DFT results

crystal & system & method & remark & result \\
\hline
Rh(c-CCHCHCHCH)* → Rh* + c-CCHCHCHCH* on Rh(211) & - & harmonic transition-state theory on r²SCAN+rVV10//rev-vdW-DF2 & the same calculation in rev-vdW-DF2 missed its lab check on barriers; an adsorbate's ring lies on the surface, and has nearly left its metal; the slab's lower magnetic state isn't used & log10 of the forward rate constant in s⁻¹ at 200 °C 2.6; log10 of the forward rate constant in s⁻¹ at 300 °C 4.4; log10 of the forward rate constant in s⁻¹ at 400 °C 5.7 \\
reaction Al(CH$_{3}$CH(CH$_{2}$)CH$_{3}$)3Cl* → Al(CH$_{3}$CH(CH$_{2}$)CH$_{3}$)3* + Cl* on Al-terminated D023-ZrAl$_{3}$(110) & - & harmonic transition-state theory on RPBE//rev-vdW-DF2 & a reactant or product has no intact minimum & log10 of the forward rate constant in s⁻¹ at 200 °C 8.1; log10 of the forward rate constant in s⁻¹ at 300 °C 9.0; log10 of the forward rate constant in s⁻¹ at 400 °C 9.6 \\
the reaction CH3CH2CH2CH* → CH3CH2CH2C* + H* on Mo/Si-terminated tetragonal MoSi2(110) & - & harmonic transition-state theory on rev-vdW-DF2 & this method missed its lab check on barriers & log10 of the forward rate constant in s⁻¹ at 200 °C 11.5; log10 of the forward rate constant in s⁻¹ at 300 °C 11.8; log10 of the forward rate constant in s⁻¹ at 400 °C 12.0; log10 of the site-normalized backward rate constant in s⁻¹ at unit coverages, 300 °C 6.9 \\
cleavage of Al(CH$_{3}$)$_{2}$ClI* into Al(CH$_{3}$)$_{2}$I* and Cl* on Al/Cu-terminated η2-CuAl(001) (setting with b shortest and a longest) & - & harmonic transition-state theory on optB88-vdW//rev-vdW-DF2 & the same calculation in rev-vdW-DF2 missed its lab check on barriers & log10 of the forward rate constant in s⁻¹ at 200 °C 5.7; log10 of the forward rate constant in s⁻¹ at 300 °C 6.9; log10 of the forward rate constant in s⁻¹ at 400 °C 7.7; log10 of the site-normalized backward rate constant in s⁻¹ at unit coverages, 300 °C 5.4 \\
reaction MoCp(CO)2(NO)* → Mo(cyclo[CCHCHCHCH])(CO)2(NO)* + H* on Mo(321) precovered with 10.8 O per nm² & supercell area of 1.67 nm² & harmonic transition-state theory on r²SCAN+rVV10//rev-vdW-DF2 & the same calculation in rev-vdW-DF2 missed its lab check on clean surfaces' barriers; the barrier may be too high, as the path starts above the reactants' lowest state; may be too fast, as any rise to the separated fragments isn't counted & log10 of the forward rate constant in s⁻¹ at 200 °C -7.6; log10 of the forward rate constant in s⁻¹ at 300 °C -4.1; log10 of the forward rate constant in s⁻¹ at 400 °C -1.5; log10 of the probability of reaction per impinging gas molecule at 300 °C, provided the layer does not block it 0.0 \\
reaction HCHO* → HCO* + H* on Ru(0001) precovered with 1.3 DMPD per nm² & 1.59 nm² cell, dmpd: 2,4-dimethylpentadienyl & harmonic transition-state theory on optB88-vdW//rev-vdW-DF2 & the same calculation in rev-vdW-DF2 missed its lab check on clean surfaces' barriers & log10 of the forward rate constant in s⁻¹ at 200 °C 10.2; log10 of the forward rate constant in s⁻¹ at 300 °C 10.8; log10 of the forward rate constant in s⁻¹ at 400 °C 11.2 \\
reaction SiH3CH3* → CH3* + SiH3* on Si-terminated CoSi2(111) precovered with 3.4 (EtCp) per nm² & supercell area of 1.49 nm² & harmonic transition-state theory on rev-vdW-DF2 & this method missed its lab check on clean surfaces' barriers; the layer has a lower arrangement that the search missed; only an estimate, as no saddle converged & log10 of the forward rate constant in s⁻¹ at 200 °C -22.3; log10 of the forward rate constant in s⁻¹ at 300 °C -16.3; log10 of the forward rate constant in s⁻¹ at 400 °C -12.1; log10 of the probability of reaction per impinging gas molecule at 300 °C, provided the layer does not block it -28.7 \\
dissociation of adsorbed SiH$_{3}$Cl into adsorbed SiH$_{2}$Cl and H on O-covered, Si-terminated tetragonal WSi$_{2}$(112) (12.9 O nm⁻²) & supercell area of 1.24 nm² & harmonic transition-state theory on optB88-vdW//rev-vdW-DF2 & the same calculation in rev-vdW-DF2 missed its lab check on clean surfaces' barriers; the surface itself rearranges; it may split as it lands; may include a further rebuilding of the surface & log10 of the forward rate constant in s⁻¹ at 200 °C -1.2; log10 of the forward rate constant in s⁻¹ at 300 °C 1.1; log10 of the forward rate constant in s⁻¹ at 400 °C 2.8 \\
SiH$_{3}$N(CH$_{3}$)$_{2}$* → N(CH$_{3}$)$_{2}$* + SiH$_{3}$* on acac-precovered (2.6 nm⁻²) Co/Si-terminated CoSi(100) & 1.56 nm² cell, acac: acetylacetonate & harmonic transition-state theory on rev-vdW-DF2 & this method missed its lab check on clean surfaces' barriers; it may split as it lands; only an estimate, as no saddle converged; may be too fast, as any rise to the separated fragments isn't counted & log10 of the forward rate constant in s⁻¹ at 200 °C -5.2; log10 of the forward rate constant in s⁻¹ at 300 °C -2.6; log10 of the forward rate constant in s⁻¹ at 400 °C -0.7 \\
SiH$_{2}$I$_{2}$* → SiH$_{2}$I* + I* on Ni/Si-terminated NiSi(111) with 2.6 preadsorbed PF$_{3}$ per nm² & supercell area of 1.16 nm² & harmonic transition-state theory on rev-vdW-DF2 & this method missed its lab check on clean surfaces' barriers; it may split as it lands; the layer rearranges into a higher form than its reference, and a lower one may exist & log10 of the forward rate constant in s⁻¹ at 200 °C 7.6; log10 of the forward rate constant in s⁻¹ at 300 °C 8.5; log10 of the forward rate constant in s⁻¹ at 400 °C 9.2 \\
the reaction Ta(CH3)3(NH)Cl2* → Ta(CH3)3Cl2* + NH* on N-terminated ε-TaN(10-11) & - & harmonic transition-state theory on rev-vdW-DF2 & this method missed its lab check on barriers; no saddle, and the path may rise further & log10 of the forward rate constant in s⁻¹ at 200 °C -7.0; log10 of the forward rate constant in s⁻¹ at 300 °C -3.5; log10 of the forward rate constant in s⁻¹ at 400 °C -1.0; log10 of the site-normalized backward rate constant in s⁻¹ at unit coverages, 300 °C -14.2 \\
the reaction N2H4* → NH2NH* + H* on Ir(211) precovered with 1.6 hfac per nm² & 1.82 nm² cell, hfac: hexafluoroacetylacetonate & harmonic transition-state theory on rev-vdW-DF2 & this method missed its lab check on clean surfaces' barriers & log10 of the forward rate constant in s⁻¹ at 200 °C 4.0; log10 of the forward rate constant in s⁻¹ at 300 °C 5.6; log10 of the forward rate constant in s⁻¹ at 400 °C 6.7; log10 of the site-normalized backward rate constant in s⁻¹ at unit coverages, 300 °C 4.4 \\
the reaction Al(EtCp)(CH3)* → Al(EtCp)* + CH3* on Al/Ir-terminated IrAl(110) & - & harmonic transition-state theory on RPBE//rev-vdW-DF2 & an adsorbate's ring lies on the surface, and has nearly left its metal; close to its periodic image, so may depend on the cell's size; a lower path, on which other bonds change too, may exist; a much lower path may exist & log10 of the forward rate constant in s⁻¹ at 200 °C -11.4; log10 of the forward rate constant in s⁻¹ at 300 °C -7.4; log10 of the forward rate constant in s⁻¹ at 400 °C -4.6 \\
reaction Si2H6* → SiH3SiH2* + H* on Si-terminated IrSi(011) (axes b < a < c) precovered with 4.4 PF3 per nm² & supercell area of 1.57 nm² & harmonic transition-state theory on r²SCAN+rVV10//rev-vdW-DF2 & the same calculation in rev-vdW-DF2 missed its lab check on clean surfaces' barriers; the saddle has no imaginary mode on a rigid slab & log10 of the forward rate constant in s⁻¹ at 200 °C 10.4; log10 of the forward rate constant in s⁻¹ at 300 °C 10.4; log10 of the forward rate constant in s⁻¹ at 400 °C 10.4 \\
Mo(N(CH$_{3}$)$_{2}$)2* → Mo(N(CH$_{3}$)$_{2}$)* + N(CH$_{3}$)$_{2}$* at the Si-terminated Mo$_{5}$Si$_{3}$ (110) surface & - & harmonic transition-state theory on rev-vdW-DF2 & this method missed its lab check on barriers & log10 of the forward rate constant in s⁻¹ at 200 °C 8.0; log10 of the forward rate constant in s⁻¹ at 300 °C 9.0; log10 of the forward rate constant in s⁻¹ at 400 °C 9.8; log10 of the site-normalized backward rate constant in s⁻¹ at unit coverages, 300 °C 4.7 \\
CH$_{3}$CH(CH$_{2}$)CH$_{3}$* dissociation to CH$_{3}$C(CH$_{2}$)CH$_{3}$* + H* over Al-precovered, Al-terminated Al$_{3}$Ta(110) (17.2 adatoms/nm²) & supercell area of 1.4 nm² & harmonic transition-state theory on RPBE//rev-vdW-DF2 & the surface itself rearranges & log10 of the forward rate constant in s⁻¹ at 200 °C 2.0; log10 of the forward rate constant in s⁻¹ at 300 °C 4.0; log10 of the forward rate constant in s⁻¹ at 400 °C 5.4 \\